atomistic model 2 of SiO₂ on the (001) surface of silicon, regular Si-Si bond with added H (charge -1; 1.6 Å into the Si from the interface; nearest its centre are Si at 1.0 Å, H at 1.2 Å and Si at 1.6 Å) in a stack by PBEsol on HSE06 geometries (remark: atoms' shifts narrowly missed their lab check; one small model of the interface) -> initial-state Si 2p BE with the defect minus that without it, for one atom 4.0 Å from the defect center -0.65 eV, initial-state Si 2p BE with the defect minus that without it, for one atom 4.1 Å from the defect center -0.29 eV, initial-state O 1s BE with the defect minus that without it, for one atom 4.2 Å from the defect center -0.34 eV, initial-state Si 2p BE with the defect minus that without it, for one atom 4.4 Å from the defect center -0.33 eV, initial-state Si 2p BE with the defect minus that without it, for one atom 4.6 Å from the defect center -0.33 eV, initial-state Si 2p BE with the defect minus that without it, for one atom 4.9 Å from the defect center -0.34 eV